| Formula | Symmetry | Functional | avg. Im ε_inter for λ from 800 to 2500 nm |
|---|---|---|---|
| GaMoSc | Imma, #74 | r2SCAN | 35 |
| Al2La3Ge4 | C2/m, #12 | r2SCAN | 33 |
| Mo9W | P4/mmm, #123 | r2SCAN | 20 |
| Y4Pd15Sn | P4/mmm | r2SCAN | 21 |
| Cu5Au6Si | Immm | r2SCAN | 37 |
| BaIr2Ge2 | I4/mmm | r2SCAN | 17 |
| LaRh3PtB | P6/mmm | r2SCAN | 38 |
| Pd6Mg5Ca | P2/m, #10 | r2SCAN | 27 |
| SrAgGa2Ge | Imm2 | r2SCAN | 23 |
| MoTiSi4 | C2/m, #12 | r2SCAN | 20 |
| In2Ca | P63/mmc, #194 | r2SCAN | 13 |
| La2AlSn2 | C2/m | r2SCAN | 27 |